HSE06 hybrid DFT predicts that potassium indium bismuth iodide (K2InBiI6) (space group R-3) has a calculated band gap of 1.63 eV. DFT (PBEsol) gives tetragonal zircon BiVO4 a calculated band gap of 2.54 eV. rev-vdW-DF2 predicts that intermetallic MgNiCuSn (space group F-43m) (remark: without LO-TO splitting) has a top optical phonon of 257 cm-1. MS1 gives mercury lead sulfide (HgPb3S4) (space group P-43m) (remark: doubtful: the gap is so narrow that the bands may be inverted) a mean electron mass of 0.25 m_e. r2SCAN meta-GGA gives cesium calcium phosphide (CsCaP) (space group P4/nmm) (+0.5% biaxial strain in the (001) plane) a lattice constant a of 5.108 Å, a lattice constant c of 8.067 Å, a density of 3.218 g/cm³, a mean distance to the nearest neighbour of 3.157 Å, a shortest distance from P to its first shell of neighbours of 2.903 Å and a longest distance from P to its first shell of neighbours of 2.903 Å. r²SCAN+SOC predicts that ordered In0.5Al0.5As0.25Sb0.75 (space group P-4m2) has a calculated smallest direct gap of 0.532 eV. r2SCAN meta-GGA gives intermetallic HfPtPd2 (space group P4/mmm) a density of states within about 0.2 eV of the Fermi level of 0.186 states/eV per atom and a mean Fermi velocity of 3.521 10⁵ m/s. PET-OMAD-S (machine-learned potential) gives ordered In0.4Ga0.4Al0.2Sb (space group I-4m2) a shear modulus (Hill average) of 22.92 GPa, a Young's modulus (Hill average) of 58.59 GPa, an elastic constant C11 of 79.78 GPa, an elastic constant C12 of 16.60 GPa, an elastic constant C13 of 34.51 GPa and an elastic constant C33 of 65.27 GPa.